Computed values

Crystal  Space group  System  Functional  Remark  Result
aqueous oxidation of the Ge-Ge bond of GeH2(GeH3)-GeH3 (a cluster model of germanium) by H2O2 with HCl  -  1 mol dm⁻³ preassociated etchant, 3 further water molecules treated explicitly, oxidation in one elementary step  LC-ωPBE-D3(BJ)/SMD//B3LYP-D4  this method missed its lab check; ωB97M-V's barriers for Ge and SiGe are far above those from measured etch rates  Gibbs energy barrier at 25 °C (largest rise from the reactants or any minimum reached first) 182.1 kJ/mol; log10 of the Eyring rate per bond in s⁻¹ (25 °C, 1 mol/L of preassociated etchant) -19.1
the gas-phase dissociative ionization e⁻ + SiF4(NHMe2) → SiF4⁺ + HNMe2 + 2 e⁻  -  -  PBE0-D3(BJ)//ωB97X-D3(BJ)  not checked against measurements  thermochemical threshold energy at 0 K 15.48 eV
Si(001)-2x1 with a chemisorbed Cl layer  -  band of the Ge-Si stretch of Si bonded to three Cl and Ge (mixed with the skeletal bend at Si bonded to three Cl and Ge; symmetric Si-Cl stretch of Cl bonded to Si; one mode per cell) at the reacting site after the step SiCl2(g) + Cl* → SiCl3* (at a surface Ge atom next to Ge), slab model with a cell area of 2.4 nm²  r2SCAN+rVV10  the product may have lower forms  mean length of the stretching bonds 2.389 Å; Cartesian force constant between the bond's two atoms (along the bond) 8.5 eV/Å²; share of the named motion in the band 42 %
bare Rh(111)  -  Cl atom (in AlCl2; bonded to Al) of the adsorbed product of the step AlCl3 → AlCl2* + Cl*, coverage 1.01 per nm²  PBEsol ΔSCF on r2SCAN+rVV10 geometries  its lab check passed, but had no case like this; the product may have lower forms  core-level Cl 2p3/2 binding energy (from the Fermi level, calibrated to one measured line) 198.32 eV
aniline adsorbed on a free sheet of graphene  -  molecular adsorbate, areal density 0.77 nm⁻²  rev-vdW-DF2//r2SCAN+rVV10  -  adsorption energy (negative if bound) -0.52 eV
pair of neutral Sb and Re atoms in vacuum  -  lowest-energy state found, with respect to the isolated atoms  scalar-relativistic PBE0  not checked against measurements; lacks spin-orbit coupling, which matters here  interaction energy (1.1 Å apart) 192.3 eV; interaction energy (1.2 Å apart) 125.6 eV; interaction energy (1.3 Å apart) 82.58 eV; interaction energy (1.4 Å apart) 54.93 eV; interaction energy (1.5 Å apart) 36.06 eV; interaction energy (1.6 Å apart) 23.12 eV
vacant O site in amorphous In–Zn oxide (In:Zn = 1:1)  -  sample #2 (162 atoms), Fermi level at the CBM, relative to ½O$_2$  HISS  a learned potential made the glass; not checked against measurements  formation energy at the most stable site (charge +2) 2.39 eV; formation energy at the most stable site (charge 0) 2.25 eV
α-quartz silica  -  (V$_{Si}$–F$_{O}$) defect complex, charge 0, C1 symmetry, atom: the defect's F, with 1 Si as neighbours  r2SCAN  -  single-atom (Einstein) wavenumber (stiffest axis, with all other atoms held) 747 cm-1; single-atom (Einstein) wavenumber (middle axis, with all other atoms held) 235 cm-1; single-atom (Einstein) wavenumber (softest axis, with all other atoms held) 210 cm-1
gaseous SiMe3(OtBu)  -  name: (tert-butoxy)trimethylsilane  binary-encounter-Bethe (BEB) theory on Hartree-Fock orbitals with an ωB97M-V threshold  not checked against measurements  total electron-impact ionization cross section at 70 eV 23.3 Å²; total electron-impact ionization cross section at 100 eV 22.8 Å²; total electron-impact ionization cross section at 200 eV 18.2 Å²; total electron-impact ionization cross section at 500 eV 10.7 Å²; total electron-impact ionization cross section at 1000 eV 6.46 Å²
amorphous HfO2 with 6.7 OH per nm²  -  reaction O-[C6H11]* + HfCl4 → O-HfCl3* + [C6H11]Cl at a full inhibitor layer of 3-hexyne (bound by hexyne + H* → C6H11*; 2.5 per nm²), 1.19 nm² cell, gas at 10 Pa  transition-state theory on optB88-vdW//r2SCAN+rVV10  not checked against measurements; from a constrained structure, not a true saddle; one patch of a glass that a learned potential made; the separated products may be too high; with estimated vibrations  log10 of the net rate per site in s⁻¹, ignoring competing reactions (150 °C) -9.8; log10 of the net rate per site in s⁻¹, ignoring competing reactions (250 °C) -5.8; log10 of the net rate per site in s⁻¹, ignoring competing reactions (350 °C) -4.8
wurtzite GaN co-doped with Mg (12.5% of cation sites) and Ti (12.5% of cation sites)  -  zero stress, one Ga$_{36}$Mg$_6$Ti$_6$N$_{48}$ special quasirandom structure (SQS), single-domain  r2SCAN+rVV10  not checked against measurements  piezoelectric constant e33 1.11 C/m²; piezoelectric constant e31 -0.44 C/m²; piezoelectric constant e15 -0.24 C/m²; piezoelectric constant e31,f of a clamped film -0.83 C/m²
alpha-Al2O3  R-3c  interstitial H  r2SCAN  -  distance from the H atom to its nearest neighbour, O (charge +1) 1.02 Å
bilayer of α-In2Se3-type In2S3 (fourfold side down) on α-In2Se3-type In2S3 (fourfold side up) midway between AcBbA BcCaB and AcBbA CaAbC stacking  -  registry given bottom first, anions in caps  LDA  not checked against measurements; a layer's own planes slip at some shifts, so it may keep its form only by symmetry  energy relative to AcBbA BcCaB stacking 20.57 meV per unit cell; interlayer spacing between the facing atomic planes 2.975 Å
S substituting Co at the Σ3 (112)[1$\bar{1}$0] symmetric tilt GB in Fm3̄m fluorite CoSi$_2$  -  1 solute atom per 1.04 nm²  PBEsol  not checked against measurements; the fracture surfaces are metastable  Rice-Wang change in the work of separation per solute atom (negative if embrittling) (solute at its most stable site on either fracture surface) -2.98 eV
SiH3N(C(CH3)(NCH(CH3)2))(CH(CH3)2) adsorbed on Ni/Si-terminated NiSi(111)  -  -  rev-vdW-DF2  -  shortest bond from adsorbate N to surface Si 1.93 Å; longest C-C bond length within the adsorbate 1.53 Å; longest C-N bond length within the adsorbate 1.50 Å; N-Si bond length within the adsorbate 1.79 Å; longest Si-H bond length within the adsorbate 1.50 Å
the gas-phase ligand exchange MoOF4 + SiH2Cl2 → MoH(O)F3 + SiHCl2F  -  -  transition-state theory with Eckart tunneling on PBE0-D3(BJ)//ωB97X-D3(BJ)  not checked against measurements  log10 of the rate constant in cm³ molecule⁻¹ s⁻¹ (100 °C, high-pressure limit) -25.1; log10 of the rate constant in cm³ molecule⁻¹ s⁻¹ (200 °C, high-pressure limit) -23.0; log10 of the rate constant in cm³ molecule⁻¹ s⁻¹ (300 °C, high-pressure limit) -21.5; log10 of the rate constant in cm³ molecule⁻¹ s⁻¹ (400 °C, high-pressure limit) -20.5